DFT results

r2SCAN+rVV10 run on Y3HO3ClF (P-3m1, no. 164) finished: bulk elastic modulus = 56 GPa
r2SCAN run on Co2Pt3 (I4/mmm, no. 139) finished: bulk elastic modulus = 237 GPa
r2SCAN run on ZrWCo4 (F-43m, no. 216) finished: bulk elastic modulus = 208 GPa
r2SCAN run on La2GeTe (R-3m) finished: bulk elastic modulus = 55 GPa
r2SCAN run on LuCuO2 (P63/mmc, no. 194) finished: bulk elastic modulus = 136 GPa
r2SCAN+rVV10 run on Tl2HfO3 (P-3) finished: bulk elastic modulus = 45 GPa
r2SCAN+rVV10 run on CaSi2O5 (Pnma, no. 62) finished: bulk elastic modulus = 65 GPa [expt.: CaSi2O5 (titanite structure, A2/a, C2/c): bulk modulus = 178.2 GPa (isothermal, high-pressure phase, K' fixed at 4, high-pressure X-ray diffraction)]
r2SCAN run on YGeTe3 (P-31c, no. 163) finished: bulk elastic modulus = 16 GPa
r2SCAN run on Sc3Hf5N8 (R-3m, no. 166) finished: bulk elastic modulus = 254 GPa
r2SCAN run on β-TlB3O5 finished: bulk elastic modulus = 27 GPa
r2SCAN run on YHf2Ta6N10 (Pm, no. 6) finished: bulk elastic modulus = 258 GPa
PBEsol run on Zr3Ta2AlC (Fd-3m, no. 227) finished: bulk elastic modulus = 147 GPa
r2SCAN+U run on SrMg6Al6Ti2O20 (R-3) finished: bulk elastic modulus = 173 GPa
PBEsol run on LuPa3N4 (P4/nmm) finished: bulk elastic modulus = 227 GPa
r2SCAN run on Pt5SnSi (P4/mmm, no. 123) finished: bulk elastic modulus = 224 GPa
r2SCAN run on Li2HfTiAl4 (P4/mmm) finished: bulk elastic modulus = 73 GPa
r2SCAN run on KGd2H2S2 (R-3m, no. 166) finished: bulk elastic modulus = 54 GPa
r2SCAN run on ScNi3Cu2 (Cmmm, no. 65) finished: bulk elastic modulus = 161 GPa
r2SCAN run on HfTiIr2 (P4/mmm, no. 123) finished: bulk elastic modulus = 231 GPa
r2SCAN+rVV10 run on Ba2BeSiO2N2 (Cmc21, no. 36) finished: bulk elastic modulus = 102 GPa
r2SCAN run on LiSrLa3ZnSb2O12 (Pc) finished: bulk elastic modulus = 123 GPa
r2SCAN run on SrMg2F6 (P-31m, no. 162) finished: bulk elastic modulus = 74 GPa
r2SCAN run on Cs2B12H12 (Fm-3, no. 202) finished: bulk elastic modulus = 11 GPa
r2SCAN+U run on Ni7O8 (Fm-3m, no. 225) finished: bulk elastic modulus = 191 GPa
r2SCAN run on BeIn2SiO6 (C2, no. 5) finished: bulk elastic modulus = 167 GPa
r2SCAN run on Ru2GaAlSi (I4mm, no. 107) finished: bulk elastic modulus = 212 GPa
r2SCAN run on PtHf7V8W4O48 (P1, no. 1) finished: bulk elastic modulus = 42 GPa
r2SCAN run on LaMgAlSiN4 (P31, no. 144) finished: bulk elastic modulus = 163 GPa
r2SCAN run on Hf4Cu7ZnSi8 (P-42m, no. 111) finished: bulk elastic modulus = 153 GPa
r2SCAN+rVV10 run on K2La5In2Te6 (P-3m1, no. 164) finished: bulk elastic modulus = 38 GPa
r2SCAN run on HfZn3 (Pm-3m, no. 221) finished: bulk elastic modulus = 113 GPa
r2SCAN run on Mn3N (Pmma, no. 51) finished: bulk elastic modulus = 109 GPa